Calculated properties

formula; symmetry; system; functional; remark; result; measured
ZrTe; Fm-3m; -; DFT-HSE06; doubtful: it includes the strain energy of another functional's geometry; relative energy E_rel (reference: P-6m2 structure) 506.4 meV/atom; -
Sc2InGaO6; P-3m1; uniaxial [0001] strain of -2%; DFT-HSE06; -; "cell parameter a 3.383 Å; unit-cell edge length c 12.17 Å; ρ 5.100 g/cm³; mean nearest-neighbor separation 2.055 Å; minimum first-shell coordination distance d_min of O 1.953 Å; first-shell O bond distance (max.) 2.203 Å"; -
TaRhAu2; P4/mmm; -; TM; -; atomic volume 16.2 A^3/atom; -
TiMoGe4; F222; -; DFT-PBEsol; -; atomic volume 15.2 A^3/atom; -
NaHf2N3; P-3m1; biaxially strained by -0.5% in the (0001) plane; DFT-HSE06; -; strain perpendicular to the (0001) plane 0.169 %; -
Tl3H2Br; Immm; at 1.5 GPa; DFT-PBEsol; -; density of electronic states g(E) within roughly 0.2 eV on either side of the Fermi level 0.230 states/eV per atom; -
Ba2Ga4TeSe7; Pm; -; PET-OMat-S (machine-learned potential); -; atomic volume 31.2 A^3/atom; -
Cs2LaLuS4; P-3m1; -; DFT-r2SCAN; -; ΔHf -2.13 eV atom⁻¹; -
TaMo2SiC4; P3m1; -; DFT-PBEsol; -; resistivity ρ at 300 K 43.5 micro-ohm cm; -
Ti3WO8; Immm; -; DFT-PBEsol; doubtful; atomic volume 10.6 A^3/atom; -
ScIrRh6; Fm-3m; -; r2SCAN+SOC; -; density of electronic states g(E) within roughly 0.2 eV on either side of the Fermi level 0.850 states/eV per atom; -
Si3Ge3N8; R-3m; -; DFT-PBEsol; -; CBM effective mass 0.33 mₑ; -
Mn3Pb; P6_3/mmc; -; DFT-r2SCAN; doubtful; atomic volume 18.2 A^3/atom; -
AgSnGaF6; P3; biaxially strained by -3% in the (0001) plane; DFT-r2SCAN; -; "E_strain 8.785 meV/atom; avg. in-plane stress (+ = tension) -3.522 GPa"; -
Cs3RbI4; Cmmm; on the lattice of Cs3RbBr4; WC; -; calculated minimum direct band gap 4.133 eV; -
rhombohedral LaGaO3; R-3c; uniaxial [1-100] strain of +3.6%; DFT-PBEsol; -; "mean high-frequency relative permittivity 5.138; zero-frequency electronic refractive index (directional average) 2.267"; -
hcp Ni; P6_3/mmc; shear strain of +3% between the [1-100] and [11-20] directions; r2SCAN+rVV10; -; magnetization M 0.68 Bohr magnetons per atom; unstrained Ni (Fm-3m): saturation moment per atom = 0.6 μB (bulk)
RbF2; I4/mmm; uniaxial [100] strain of +2%; DFT-PBEsol; -; "density of electronic states g(E) within roughly 0.2 eV on either side of the Fermi level 1.242 states/eV per atom; Fermi velocity averaged over the Fermi surface 1.523 10⁵ m/s; E_strain 0.541 meV/atom; uniaxial normal stress (compression negative) 0.544 GPa"; -
Hf3S2Se3Te; Cm; -; r2SCAN+D3(BJ); -; orientationally averaged effective hole mass (harmonic average) 0.506 mₑ; -
PdAgSn4; P4/mmm; -; WC; -; density of electronic states g(E) within roughly 0.2 eV on either side of the Fermi level 0.423 states/eV per atom; -
Ba2ScTaO6; I4/m; in the Sr2ScTaO6 lattice; DFT-PBEsol; -; "mean high-frequency relative permittivity 5.040; zero-frequency electronic refractive index (directional average) 2.245; birefringence (ne − no) -0.011"; -
RbCuSe; P6_3/mmc; -; DFT-PBEsol; without LO-TO splitting; maximum zone-center phonon frequency (no LO-TO splitting) 193 cm-1; -
KAlTe2; I-42d; -; DFT-PBEsol; -; calculated electronic band gap 2.07 eV; -
Cu3TaS2Te2; Cmm2; at 4 GPa; DFT-r2SCAN; without LO-TO splitting; maximum zone-center phonon frequency (no LO-TO splitting) 407 cm-1; -